DFT results

1. In4Se3S [Cm], sheet, 1 layer: r2SCAN+D3(BJ) nearest-neighbor distance averaged over all atoms 2.600 angstrom, thickness t measured between outermost atomic centres 5.378 angstrom, lattice parameter a 3.978 angstrom, lattice parameter b 6.885 angstrom
2. MgZrN2 (10-10) surface [R-3m], thickness t = 5.6 Å: DFT (PBE) nearest-neighbor distance averaged over all atoms 2.011 angstrom, extent of the slab's atomic coordinates along the surface normal 4.381 angstrom, shortest interatomic distance 1.949 angstrom
3. CdZn4S4Se (11-20) surface [R3m], thickness t = 3.9 Å: DFT (PBE) nearest-neighbor distance averaged over all atoms 2.304 angstrom, extent of the slab's atomic coordinates along the surface normal 2.918 angstrom, shortest interatomic distance 2.263 angstrom
4. corundum-type In2O3 (10-11) surface [R-3c], thickness t = 6.9 Å: DFT (PBE) nearest-neighbor distance averaged over all atoms 2.128 angstrom, extent of the slab's atomic coordinates along the surface normal 4.761 angstrom, shortest interatomic distance 2.080 angstrom
5. TiNbC2 (11-20) surface [R-3m], thickness t = 9.3 Å: DFT (PBEsol) nearest-neighbor distance averaged over all atoms 2.118 angstrom, extent of the slab's atomic coordinates along the surface normal 7.714 angstrom, shortest interatomic distance 2.035 angstrom
6. FeCoNi [Imm2], (010) surface, 8.8 Å film: DFT (PBEsol) nearest-neighbor distance averaged over all atoms 2.435 angstrom, extent of the slab's atomic coordinates along the surface normal 7.000 angstrom, shortest interatomic distance 2.418 angstrom
7. Sn2CdSeTe2 (010) surface [P21/m], thickness t = 8.8 Å: DFT (PBE) nearest-neighbor distance averaged over all atoms 2.827 angstrom, extent of the slab's atomic coordinates along the surface normal 7.616 angstrom, shortest interatomic distance 2.649 angstrom
8. In2AlP2As (11-20) surface [P3m1], thickness t = 8.3 Å: DFT (PBE) nearest-neighbor distance averaged over all atoms 2.474 angstrom, extent of the slab's atomic coordinates along the surface normal 6.850 angstrom, shortest interatomic distance 2.338 angstrom
9. BiInSe3 [P21/m], 2D slab, 1 layer thick: PBE+D3(BJ) nearest-neighbor distance averaged over all atoms 2.772 angstrom, thickness t measured between outermost atomic centres 6.797 angstrom, lattice parameter a 4.026 angstrom, lattice parameter b 7.024 angstrom
10. BiSb5Se3Te6 [Cm], 2D slab, 2-layer: PBE+D3(BJ) nearest-neighbor distance averaged over all atoms 2.984 angstrom, thickness t measured between outermost atomic centres 17.05 angstrom, mean interlayer spacing ⟨d⟩ 9.900 angstrom
11. Bi4Se3Te3 [P2/m], 2D slab, 2-layer: PBE+D3(BJ) nearest-neighbor distance averaged over all atoms 2.960 angstrom, thickness t measured between outermost atomic centres 17.27 angstrom, mean interlayer spacing ⟨d⟩ 9.864 angstrom
12. PtPdNi2 (110) surface [Pmmm], thickness t = 4.3 Å: DFT (PBE) nearest-neighbor distance averaged over all atoms 2.567 angstrom, extent of the slab's atomic coordinates along the surface normal 2.284 angstrom, shortest interatomic distance 2.534 angstrom
13. Nb2C [P-3m1], (11-20) surface, 7.8 Å film: DFT (PBE) nearest-neighbor distance averaged over all atoms 2.121 angstrom, extent of the slab's atomic coordinates along the surface normal 6.099 angstrom, shortest interatomic distance 2.085 angstrom
14. BeSiP2, (11-20)-cut slab, ≈11-Å-thick layer with the outermost P substituted by As, indices in the ordered crystal's lattice basis: DFT (PBEsol) nearest-neighbor distance averaged over all atoms 2.162 angstrom, thickness t measured between outermost atomic centres 9.952 angstrom, distance from a substituted site to the nearest host atom in the film 2.209 angstrom
15. CV2 (11-20) surface [P-3m1], thickness t = 4.3 Å: DFT (PBEsol) nearest-neighbor distance averaged over all atoms 1.954 angstrom, extent of the slab's atomic coordinates along the surface normal 2.961 angstrom, shortest interatomic distance 1.941 angstrom
16. C54 TiSi2 (001) surface, thickness t = 8.4 Å: DFT (LDA) nearest-neighbor distance averaged over all atoms 2.486 angstrom, extent of the slab's atomic coordinates along the surface normal 6.351 angstrom, shortest interatomic distance 2.463 angstrom
17. w-BN (10-10) surface, thickness t = 11.1 Å: DFT (PBE) nearest-neighbor distance averaged over all atoms 1.515 angstrom, extent of the slab's atomic coordinates along the surface normal 9.469 angstrom, shortest interatomic distance 1.393 angstrom
18. Nb3MoS8 [Cm], 2D slab, 1 layer thick: PBE+D3(BJ) nearest-neighbor distance averaged over all atoms 2.441 angstrom, thickness t measured between outermost atomic centres 3.148 angstrom, lattice parameter a 3.275 angstrom, lattice parameter b 11.35 angstrom
19. TiTaSi4 (010) surface [Amm2], thickness t = 3.5 Å: DFT (PBEsol) nearest-neighbor distance averaged over all atoms 2.470 angstrom, extent of the slab's atomic coordinates along the surface normal 3.273 angstrom, shortest interatomic distance 2.369 angstrom
20. InGaPSb (11-20) surface [P3m1], thickness t = 8.4 Å: DFT (PBEsol) nearest-neighbor distance averaged over all atoms 2.488 angstrom, extent of the slab's atomic coordinates along the surface normal 7.609 angstrom, shortest interatomic distance 2.344 angstrom
21. TiPtNiAl3 [Amm2], (010) surface, 7.8 Å film: DFT (PBEsol) nearest-neighbor distance averaged over all atoms 2.582 angstrom, extent of the slab's atomic coordinates along the surface normal 6.102 angstrom, shortest interatomic distance 2.443 angstrom
22. Ba2TiNbS6 [P-3m1], (10-10) surface, 5.8 Å film: DFT (LDA) nearest-neighbor distance averaged over all atoms 2.554 angstrom, extent of the slab's atomic coordinates along the surface normal 3.907 angstrom, shortest interatomic distance 2.391 angstrom
23. Ga4P2AsSb (11-20) surface [R3m], thickness t = 4.0 Å: DFT (PBEsol) nearest-neighbor distance averaged over all atoms 2.362 angstrom, extent of the slab's atomic coordinates along the surface normal 3.054 angstrom, shortest interatomic distance 2.285 angstrom
24. Hf2Au, (001) film, about 12 Å thick, with Zr for the outermost Hf: DFT (PBEsol) nearest-neighbor distance averaged over all atoms 2.913 angstrom, thickness t measured between outermost atomic centres 9.408 angstrom, distance from a substituted site to the nearest host atom in the film 2.957 angstrom
25. MgCu2SnSe4 [C2/m], (100) surface, 19.0 Å film: DFT (PBE) nearest-neighbor distance averaged over all atoms 2.559 angstrom, extent of the slab's atomic coordinates along the surface normal 16.27 angstrom, shortest interatomic distance 2.463 angstrom
26. Sc4COCl4 [P2/m], 2D slab, 2-layer: PBE+D3(BJ) nearest-neighbor distance averaged over all atoms 2.384 angstrom, thickness t measured between outermost atomic centres 14.58 angstrom, mean interlayer spacing ⟨d⟩ 8.807 angstrom
27. In2AsSb (100) surface [Pmn21], thickness t = 4.5 Å: DFT (PBE) nearest-neighbor distance averaged over all atoms 2.682 angstrom, extent of the slab's atomic coordinates along the surface normal 3.107 angstrom, shortest interatomic distance 2.625 angstrom
28. L11 NiCu (11-20) surface, thickness t = 6.2 Å: DFT (PBEsol) nearest-neighbor distance averaged over all atoms 2.394 angstrom, extent of the slab's atomic coordinates along the surface normal 4.921 angstrom, shortest interatomic distance 2.336 angstrom
29. alpha-WP2 (100) surface, thickness t = 3.7 Å: DFT (PBEsol) nearest-neighbor distance averaged over all atoms 2.422 angstrom, extent of the slab's atomic coordinates along the surface normal 1.919 angstrom, shortest interatomic distance 2.417 angstrom
30. HfTi3N2 (010) surface [Amm2], thickness t = 13.9 Å: DFT (PBEsol) nearest-neighbor distance averaged over all atoms 2.070 angstrom, extent of the slab's atomic coordinates along the surface normal 12.93 angstrom, shortest interatomic distance 1.994 angstrom
31. Fe4SeS3, 2D slab: DFT (PBE) nearest-neighbor distance averaged over all atoms 2.183 angstrom, thickness t measured between outermost atomic centres 2.613 angstrom, lattice parameter a 5.111 angstrom, average distance between S and its 4 nearest neighbours 2.166 angstrom, average distance between Se and its 4 nearest neighbours 2.312 angstrom
32. ZnGeCl6 [C2], 2D slab, 1 layer thick: r2SCAN+D3(BJ) nearest-neighbor distance averaged over all atoms 2.325 angstrom, thickness t measured between outermost atomic centres 2.693 angstrom, lattice parameter a 6.059 angstrom